We ran r²SCAN molecular dynamics on the recoil ejection of Ge from the surface of pristine Ge(100) in the p(2×2) asymmetric-dimer structure (kick along the outward normal to the Ge atom, which has 4 Ge-Ge bonds to the surface and lies 1.62 Å below the highest atom, 1.28 nm² cell at 0 K, one trajectory after a recoil of 9.06 eV) and found that its F_restoring on Ge at t = 10.46 fs is 3.12 eV/Å, its F_restoring on Ge at t = 22.62 fs is 3.30 eV/Å, its F_restoring on Ge at t = 36.17 fs is 1.86 eV/Å, its F_restoring on Ge at t = 50.72 fs is 1.27 eV/Å, its F_restoring on Ge at t = 66.25 fs is 1.49 eV/Å and its F_restoring on Ge at t = 83.35 fs is 1.54 eV/Å.